Calculated properties

gaseous Rh(SiH3)(CO)2, name: dicarbonyl(silyl)rhodium
functional: r2SCAN-D4//ωB97X-D3(BJ)
remark: not checked against measurements
vertical IP: 8.24 eV
adiabatic ionization energy: 8.04 eV
electron affinity at the fixed neutral geometry: 1.44 eV
adiabatic electron affinity (EA_a): 1.81 eV
VDE of the anion: 1.97 eV

gaseous Fe(CO)3(SMe2), name: tricarbonyl(dimethyl sulfide)iron
functional: ωB97M-V//ωB97X-D3(BJ)
remark: not checked against measurements; a ground state's spin is unsure
vertical IP: 6.86 eV
adiabatic ionization energy: 6.30 eV
adiabatic electron affinity (EA_a): 1.01 eV

gaseous Sn(OMe)3, name: trimethoxotin
functional: PBE0-D3(BJ)//ωB97X-D3(BJ)
remark: not checked against measurements
vertical IP: 8.33 eV
adiabatic ionization energy: 7.63 eV
electron affinity at the fixed neutral geometry: 2.16 eV
adiabatic electron affinity (EA_a): 2.96 eV
VDE of the anion: 3.50 eV

gaseous SiOI, name: iodooxosilicon
functional: PBE0-D3(BJ)//ωB97X-D3(BJ)
remark: not checked against measurements
vertical IP: 9.56 eV
electron affinity at the fixed neutral geometry: 2.62 eV
adiabatic electron affinity (EA_a): 3.20 eV
VDE of the anion: 3.50 eV

gaseous ZrCl2I, name: dichloroiodozirconium
functional: CCSD(T)//ωB97X-D3(BJ)
vertical IP: 7.82 eV

gaseous TaO(OH)2, name: dihydroxooxotantalum
functional: ωB97M-V//ωB97X-D3(BJ)
remark: not checked against measurements
vertical IP: 8.29 eV
adiabatic ionization energy: 7.79 eV
electron affinity at the fixed neutral geometry: 1.03 eV
adiabatic electron affinity (EA_a): 1.15 eV
VDE of the anion: 1.29 eV

gaseous SiCl3(O2CH), name: trichloro(formato)silane
functional: PBE0-D3(BJ)//ωB97X-D3(BJ)
remark: not checked against measurements
vertical IP: 11.06 eV
adiabatic ionization energy: 10.36 eV
adiabatic electron affinity (EA_a): 0.89 eV
VDE of the anion: 3.20 eV

gaseous Zn(NCO)2, name: bis(isocyanato)zinc
functional: CCSD(T)//ωB97X-D3(BJ)
remark: not checked against measurements
vertical IP: 10.98 eV
adiabatic ionization energy: 10.90 eV
electron affinity at the fixed neutral geometry: 0.24 eV
adiabatic electron affinity (EA_a): 1.23 eV
VDE of the anion: 2.70 eV

gaseous Ta(OEt)4, name: tetraethoxotantalum
functional: B2GP-PLYP-D3(BJ)//ωB97X-D3(BJ)
remark: not checked against measurements
vertical IP: 5.98 eV
adiabatic ionization energy: 4.10 eV
electron affinity at the fixed neutral geometry: 0.18 eV
adiabatic electron affinity (EA_a): 0.71 eV
VDE of the anion: 1.10 eV

gaseous Ir(SiH3)(CO), name: carbonyl(silyl)iridium
functional: PBE0-D3(BJ)//ωB97X-D3(BJ)
remark: not checked against measurements
vertical IP: 8.23 eV
adiabatic ionization energy (AIE) including structural rearrangement of the cation: 7.62 eV
electron affinity at the fixed neutral geometry: 1.24 eV
VDE of the anion: 3.06 eV

gaseous Mo(NtBu)(NH2)2, name: diamido(tert-butylimido)molybdenum
functional: PBE0-D3(BJ)//ωB97X-D3(BJ)
remark: not checked against measurements; a ground state's spin is unsure
vertical IP: 5.90 eV
adiabatic ionization energy: 5.89 eV
adiabatic electron affinity (EA_a): 0.77 eV

gaseous Ir(allyl), name: (allyl)iridium
functional: CCSD(T)//ωB97X-D3(BJ)
remark: not checked against measurements
vertical IP: 7.17 eV
adiabatic ionization energy: 7.12 eV
electron affinity at the fixed neutral geometry: 0.73 eV
adiabatic electron affinity (EA_a): 0.80 eV
VDE of the anion: 0.78 eV